{"compound": "H* + BF* → B* + HF* on Rh(111)", "method": "rev-vdW-DF2", "transition-state B–F bond length for the bond being broken [Å]": 1.69, "F-H separation at the saddle point for the nascent bond [Å]": 1.03, "transition-state imaginary-mode wavenumber with immobile slab atoms, sign dropped [cm⁻¹]": 359, "net atomic Bader charges summed over the adsorbate in the transition state [e]": 0.47, "ZPE correction to the forward barrier [eV]": -0.02}
{"compound": "an isolated pair of neutral Cr and Hg atoms", "system": "lowest electronic state found, head-on collision, by centre-of-mass energy", "method": "scalar-relativistic r²SCAN", "remark": "not checked against measurements", "distance of closest approach r_0 at E = 1000 eV [Å]": 0.651, "distance of closest approach r_0 at E = 3000 eV [Å]": 0.4683}
{"compound": "Ni at the coincidence interface of Ir(111) with Ti-terminated TiN(111)", "system": "one solute atom per 1.02 nm², matched at 16:13 surface cells, rotated by 13.9°, TiN strained by 0.8% and 0.8%", "method": "r2SCAN", "remark": "this method missed its lab check; an idealized interface, with no sites tried inside the TiN; the conductor would break within itself first", "solute-induced change in the work of separation per solute atom in the Rice-Wang model, solute on the Ir side after fracture (negative = embrittling) [eV]": -0.03, "W_sep(segregated) − W_sep(clean), solute on the Ir free surface [J m-2]": 0.00}
{"compound": "H2 adsorbed on Si(100)-(2×1), with one OH and one H on each dimer, and every OH on the same side of the row", "system": "coverage 0.85 per nm², intact", "method": "r²SCAN+rVV10", "deformation energy of the substrate [eV]": 0.01, "adsorbate contribution to the deformation energy [eV]": 0.00, "interaction energy between the deformed adsorbate and the deformed surface [eV]": -0.08, "nonlocal dispersion component of E_ads [eV]": -0.04, "ΔE_ZPE on adsorption [eV]": 0.07, "highest adsorbate harmonic frequency [cm⁻¹]": 4358}
{"compound": "amorphous InGaZnO4 with a low mass density of 5.53 g cm⁻³", "system": "O atom (bonded to 2 In and 2 Zn; 3.41 Å from the defect) at interstitial H (charge +1; as a hydroxyl; nearest metals In at 2.6 Å, In at 2.7 Å, Zn at 2.8 Å, Zn at 3.0 Å and In at 3.1 Å)", "method": "r2SCAN", "remark": "such values missed their lab check; a learned potential made the glass", "¹⁷O quadrupole coupling C_Q (eQV_zz/h) [MHz]": -1.29, "EFG asymmetry parameter η": 0.59}
{"compound": "clean copper (111) surface", "system": "reaction [C2H3O2]* + Hf(MeCp)2Me(OMe) → Me* + [C2H3O2]Hf(MeCp)2(OMe)* (Hf(MeCp)2Me(OMe) = methoxo(methyl)bis(methylcyclopentadienyl)hafnium) at a full inhibitor layer of acetic acid (bound by AcOH → C2H3O2* + ½ H2; 6.7 per nm²), less one molecule per cell,, at a gas pressure of 10 Pa, in a 1.48 nm² simulation cell", "method": "transition-state theory on r²SCAN+rVV10", "remark": "not checked against measurements; an unconfirmed saddle; with estimated vibrations", "log10 of the net rate per site in s⁻¹ at 150 °C, ignoring competing reactions": -9.0, "log10 of the net rate per site in s⁻¹ at 250 °C, ignoring competing reactions": -8.0, "log10 of the net rate per site in s⁻¹ at 350 °C, ignoring competing reactions": -7.4}
{"compound": "pseudomorphic V on TiN(111), with a full layer of O in the places of the next N", "method": "r²SCAN+rVV10", "minimum principal heteroepitaxial strain from its own bcc (110) lattice (positive for tension) [%]": 0.4, "maximum in-plane principal strain of the pseudomorphic layer relative to its own bcc (110) (positive if stretched) [%]": 23.0, "lattice mismatch strain of the film against fcc (111) at the same volume per atom (positive if the film is stretched) [%]": 12.7}
{"compound": "a free-standing (100) film of 7 cation layers cut from antipolar orthorhombic (Pbca) Hf0.5Zr0.5O2", "system": "indexed on a 10.0 × 5.2 × 5.1 Å cell, Hf and Zr in alternate planes, bare", "method": "r²SCAN+rVV10", "remark": "not checked against measurements", "vertical distance from cation layer 1 to cation layer 2, counted from the face where the vacuum level is higher [Å]": 2.613, "vertical distance from cation layer 2 to cation layer 3, counted from the face where the vacuum level is higher [Å]": 2.525, "vertical distance from cation layer 3 to cation layer 4, counted from the face where the vacuum level is higher [Å]": 2.690, "vertical distance from cation layer 4 to cation layer 5, counted from the face where the vacuum level is higher [Å]": 2.317, "vertical distance from cation layer 5 to cation layer 6, counted from the face where the vacuum level is higher [Å]": 2.703, "vertical distance from cation layer 6 to cation layer 7, counted from the face where the vacuum level is higher [Å]": 2.264}
{"compound": "single Cu atom on suspended 1H-MoS2 monolayer with three S-column vacancies surrounding a single ring", "method": "rev-vdW-DF2 on r²SCAN+rVV10 geometries", "remark": "the same calculation in r2SCAN+rVV10 missed its lab check", "E_ads at the most favorable site, referenced to the isolated atom, positive for binding [eV]": 3.77, "saddle-point energy for permeation relative to the free atom [eV]": -2.46, "most favorable site energy, adatom on the perfect sheet as reference [eV]": -2.41, "transition-state energy for passing through the sheet, relative to an adatom on the pristine sheet [eV]": -1.11}
{"compound": "AsGeSe", "space_group": "No. 52", "system": "F interstitial, chemical potentials referenced to the elemental phases", "method": "r²SCAN+rVV10 with HSE06 band edges", "remark": "a lower state may be missing; not checked against measurements", "defect formation enthalpy with the Fermi energy at midgap [eV]": -1.88, "preferred defect charge q with the electron chemical potential at mid-gap [e]": -1}
{"compound": "bare NiAl(110)", "system": "O atom (bonded to C, and to Al of the surface) of intact adsorbed COS, coverage 1.08 per nm²", "method": "r²SCAN ΔSCF on r²SCAN+rVV10 geometries", "remark": "its lab check passed, but had no case like this; at best metastable, as a reacted form is lower", "BE(O 1s) relative to the Fermi edge with single-line experimental calibration [eV]": 530.75}
{"compound": "individual Na atom on free-standing graphene with a pore-6 defect (six atoms of one ring removed), its 6 edge atoms each decorated with a single H", "method": "HSE06+rVV10 on r²SCAN+rVV10 geometries", "remark": "not checked against measurements", "through-plane migration barrier across the sheet from the landing site [eV]": 1.21}
{"compound": "the reaction CC(C)O* → CCO* + C* on Ru(10-15)", "method": "optB88-vdW//rev-vdW-DF2", "remark": "not checked against measurements", "reaction energy E_rxn, non-interacting separate adsorbates [eV]": -0.60}
{"compound": "the reaction SiHCl* → SiH* + Cl* on Si-terminated NiSi2(111)", "method": "rev-vdW-DF2", "transition-state Si–Cl bond length for the bond being broken [Å]": 2.50, "transition-state imaginary-mode wavenumber with immobile slab atoms, sign dropped [cm⁻¹]": 145, "net atomic Bader charges summed over the adsorbate in the transition state [e]": -0.34, "ZPE correction to the forward barrier [eV]": -0.03}
{"compound": "4H-SiC (space group P6₃mc) with 1.56% of the C atoms replaced by B (7.6×10²⁰ cm⁻³)", "system": "periodic array of neutral dopants, site beside 4 Si (quasi-cubic), at the undoped r2SCAN lattice, a competing form, moved to the site beside 4 Si (hexagonal), site symmetry 3m", "method": "r2SCAN", "remark": "not checked against measurements", "total-energy difference from the preferred dopant configuration with site point group 3m [eV]": 0.05, "mean B nearest-neighbour bond length [Å]": 1.931, "shortest distance from B to an atom in its first coordination shell [Å]": 1.923, "longest bond length around B [Å]": 1.934, "distance of B from the ideal lattice position [Å]": 0.02, "spin magnetic moment per dopant atom [Bohr magnetons]": 0.52}
{"compound": "a free-standing (111) film of 8 cation layers cut from polar orthorhombic (Pca21) HfO2", "system": "polar axis c, with 1 × (F⁻ added on the positive face and O replaced by F on the negative face) per 45 Å² cell", "method": "r²SCAN+rVV10", "remark": "not checked against measurements", "mean bond length of oxygen with 4 cation neighbours on the positively polarised face [Å]": 2.17, "mean QTAIM charge of O with 4 nearest-neighbour cations at the polarisation's positive face [e]": -1.35}
{"compound": "gas-phase reaction AsMe2Et → AsMe2 + Et", "method": "PBE0-D3(BJ)", "bond dissociation enthalpy, ΔH_298 [kJ/mol]": 251.9, "ΔS(298 K, 1 bar) for the reaction [J/(mol K)]": 185}
{"compound": "W in place of one Ti atom 4.2 Å below the TiN(100) surface", "method": "BEEF-vdW on rescaled rev-vdW-DF2 geometries", "remark": "the same calculation in rev-vdW-DF2 missed its lab check on pure metals", "substitutional energy of W at the Ti site (μ_W and μ_Ti from the pure solids) [eV]": 3.56}
{"compound": "SH on Se's site in free-standing monolayer 2H-WSe2", "method": "rev-vdW-DF2", "favored charge state with the Fermi energy at the gap centre [e]": 1}
{"compound": "the gas-phase dissociative ionization e⁻ + c-C4F7 → C4F6 (SMILES FC1(F)[C]C(F)(F)C1(F)F) + F⁺ + 2 e⁻", "system": "parent molecule: heptafluorocyclobutyl radical", "method": "r²SCAN-D4//ωB97X-D3(BJ)", "remark": "not checked against measurements", "minimum energy thermochemically required for the reaction at 0 K [eV]": 22.71}
{"compound": "the gas-phase reaction PMe2(OtBu) → PMe2 + OtBu", "method": "PBE0-D3(BJ)", "P-O bond length to the leaving ligand in the reactant [Å]": 1.654, "total Wiberg-Mayer bond order to the leaving ligand": 0.82, "relaxed force constant of the breaking bond [N/m]": 391, "Q_Bader(L), L = leaving ligand, reactant geometry [e]": -0.76, "electronic dissociation energy with fragments kept at their geometries in the reactant [kJ/mol]": 357}
{"compound": "adsorbed Bi atom (Bi_ad) on free-standing monolayer 1T-PtSe2", "method": "HSE06", "remark": "such sites, shapes and spins missed their lab check", "total magnetic moment (spin only) in charge state +1 [Bohr magnetons]": 0.0, "Bi–Pt bond length to the nearest neighbor (q = +1) [Å]": 2.66, "height of the Bi atom above the outermost atomic plane (q = +1) [Å]": 1.28, "Q_B(Bi) at q = +1 [e]": 0.96, "total magnetic moment (spin only) in charge state 0 [Bohr magnetons]": 1, "Bi–Se bond length to the nearest neighbor (q = 0) [Å]": 2.63}
{"compound": "the reaction CH2N(C)CH2* → CH2NC* + CH2* on Ni-terminated δ-Ni2Si(100) (axes b < a < c)", "method": "harmonic transition-state theory on r²SCAN+rVV10//rev-vdW-DF2", "remark": "the same calculation in rev-vdW-DF2 missed its lab check on barriers", "log10(k_1/s⁻¹), forward step, T = 200 °C": 1.4, "log10(k_1/s⁻¹), forward step, T = 300 °C": 3.6, "log10(k_1/s⁻¹), forward step, T = 400 °C": 5.2, "300 °C reverse rate constant per site at unit coverages, log10(k/s⁻¹)": -1.4}
{"compound": "Al3Cu2", "space_group": "No. 164", "system": "Al self-interstitial", "method": "r2SCAN", "remark": "not checked against measurements", "migration volume ΔV_m along [001] [Å^3]": 0.0, "Vineyard prefactor of the jump rate, c-axis hop [THz]": 9.1, "absolute value of the imaginary vibrational frequency at the transition state for the jump along the c axis [THz]": 2.2}
{"compound": "a-In–Ga–Zn–O with cation ratio In:Ga:Zn = 2:1:1", "system": "In atom (bonded to 6 O; 3.78 Å from the defect) at an O vacancy holding two H (charge 0; as two H on metals; the missing O was bonded to 1 In, 1 Ga and 1 Zn; nearest metals Zn at 1.5 Å, Ga at 2.0 Å, In at 2.2 Å, Ga at 2.8 Å and Zn at 3.7 Å)", "method": "LAK on r²SCAN geometries", "remark": "such values missed their lab check, which had only other elements; a learned potential made the glass", "¹¹⁵In C_Q [MHz]": 149}
{"compound": "hydrogen interstitial (H_i) in a-In-Ga-Zn-O with In:Ga:Zn = 1:4:1", "system": "174-atom supercell, sample 3, E_F at the CBM, referenced to ½H2", "method": "DD-PBE0", "remark": "a learned potential made the glass; not checked against measurements", "formation energy of the energetically most favourable site, charge +1 [eV]": 0.12, "formation energy at the most stable site in charge state -1 (hydride only at charge -1) [eV]": -0.35}
{"compound": "clean CoSi2(111) with the surface stacking sequence Si/Co/Si", "system": "surface Si atom (bonded to 3 Co and 3 Si, and to C of the adsorbate; level with the adsorbate-free surface's top heavy atom) beside reacted ZnMe2 (split into CH3Zn (on Co) and CH3 (on Si)), adsorbed at a surface density of 0.91 × 10¹⁴ per cm²", "method": "r²SCAN+rVV10", "remark": "other products may be lower", "d_min(Si–Co) [Å]": 2.32, "longest Si–Co bond length [Å]": 2.33, "shortest Si–Si bond length [Å]": 2.59, "longest Si–Si bond [Å]": 2.60, "silicon–carbon bond distance to the adsorbate [Å]": 1.89}
{"compound": "a-In–Ga–Zn–O with cation ratio In:Ga:Zn = 3:1:2", "system": "Ga atom (bonded to 5 O; 3.18 Å from the defect) at an O vacancy holding two H (charge +2; as one H on metal and a hydroxyl; the missing O was bonded to 2 In and 1 Ga; nearest metals In at 2.1 Å, In at 2.4 Å, Ga at 2.4 Å, Ga at 3.2 Å and Zn at 3.5 Å)", "method": "r2SCAN", "remark": "such values missed their lab check; a learned potential made the glass", "⁷¹Ga quadrupolar coupling constant C_Q [MHz]": -19.2, "EFG asymmetry parameter η": 0.80}
{"compound": "gaseous H2S", "system": "name: hydrogen sulfide", "method": "ωB97M-V//ωB97X-D3(BJ)", "remark": "not checked against measurements", "adiabatic ionisation energy [eV]": 10.38}
{"compound": "Nb3PbS6", "space_group": "No. 193", "system": "r2SCAN-optimized geometry", "method": "r²SCAN + SOC + Boltzmann transport with a constant mean free path", "remark": "not checked against measurements", "three-axis-averaged transverse orbital Δρ/ρ(0) at Bℓ = 100 T nm (ℓ the mean free path) [%]": 2.2, "three-axis-averaged transverse orbital Δρ/ρ(0) at Bℓ = 1000 T nm (ℓ the mean free path) [%]": 64, "longitudinal orbital magnetoresistance Δρ/ρ at Bℓ = 100 T nm, averaged over three axes [%]": 0.059, "longitudinal orbital magnetoresistance Δρ/ρ at Bℓ = 1000 T nm, averaged over three axes [%]": 0.52}
{"compound": "an isolated pair of neutral H and Bi atoms", "system": "lowest electronic state found, relative to the separate atoms", "method": "scalar-relativistic Hartree-Fock", "remark": "not checked against measurements", "E_int at R = 0.3 Å [eV]": 569.6, "E_int at R = 0.35 Å [eV]": 396.5, "E_int at R = 0.4 Å [eV]": 282.9, "E_int at R = 0.45 Å [eV]": 205.9}
{"compound": "the gas-phase abstraction Ru(EtCp)(dmpd) + H → Ru(cyclo[C(CH2CH2)CHCHCHCH])(dmpd) + H2", "system": "dmpd: 2,4-dimethylpentadienyl", "method": "transition-state theory with Eckart tunneling on ωB97M-V//ωB97X-D3(BJ)", "remark": "not checked against measurements", "log₁₀ reaction probability per collision (100 °C, high-pressure limit)": -7.8, "log₁₀ reaction probability per collision (200 °C, high-pressure limit)": -6.7, "log₁₀ reaction probability per collision (300 °C, high-pressure limit)": -5.9, "log₁₀ reaction probability per collision (400 °C, high-pressure limit)": -5.3}